First-principles data

[PBEsol] LuCuIn(10-10) slab [P-62m], 12.6 Å film: electron work function = 3.6 eV
[r2SCAN+rVV10] Mg4LaIr2 [P42/mnm], (001) surface, 10.0 Å film (remark: doubtful: it includes the strain energy of another functional's geometry): surface energy γ = 1.4 J/m²
[PET-OMat-S (machine-learned potential)] ZrIrCuAl [F-43m]: cell volume per atom = 16 Å3/atom
[r2SCAN] WMoRh2 [Pmm2], neutral rhodium vacancy (V_Rh) (site 2 of 2), 32-atom cell, from the pure elements: defect formation enthalpy ΔHf = 3.4 eV